GGA-PBEsol predicts that silver tetraiodozincate [No. 111] has a lowest q = 0 optical phonon frequency ν_opt (minus sign if imaginary) of 28.84 1/cm, an average electronic part of the relative permittivity of 5.057, a directionally averaged long-wavelength refractive index of 2.249 and a birefringence n_∥ − n_⊥ relative to the optic axis of 0.012.
GGA-PBEsol gives TiAuAl [No. 187] a Debye temperature from elastic wave velocities of 352.2 K.
HISS+SOC predicts that Ta3Nb4 [No. 139] ((001) biaxial strain, ε = -1.6%) has a volume per atom of 18 Å³/atom.
PET-OMat-S (machine-learned potential) predicts that Cs4BeBi2 [No. 166] has a formation energy from the elements of -0.3 eV per atom.
LDA gives YZrIr2Al [No. 119] (uniaxial strain ε = +2.4% along [001]) (remark: doubtful) a strain-induced change in total energy of 5.191 meV per atom.
GGA-PBEsol gives MoPt [No. 187] (remark: without LO-TO splitting) a highest phonon wavenumber at q = 0 (without LO–TO splitting) of 218 1/cm.
GGA-PBEsol gives Zr2Co2NiIr [No. 12] a lowest q = 0 optical phonon frequency ν_opt (minus sign if imaginary) of 44.16 1/cm.
Stillinger-Weber (force field) predicts that CdZn3S3Te [No. 156] has a bulk modulus B_0 of 92 GPa.
r2SCAN+D3(BJ) gives antimony sulfoiodide [No. 12] a lowest q = 0 optical phonon frequency ν_opt (minus sign if imaginary) of 25.55 1/cm.
HSE06 predicts that Sc2YAl2N5 [No. 160] ((0001) biaxial strain, ε = +3%) (remark: without LO-TO splitting) has a highest phonon wavenumber at q = 0 (without LO–TO splitting) of 697 1/cm.
MACE-MPA-0 (machine-learned potential) predicts that CsK2CeCl6 [No. 146] has a formation energy from the elements of -2.2 eV per atom.
r²SCAN gives BeGa2SiN4 [I-42m] (on the lattice of BeAl2SiN4) a ⟨d_NN⟩ of 1.786 angstrom and a mean distance between the gallium site and the 4 closest atoms of 1.901 angstrom.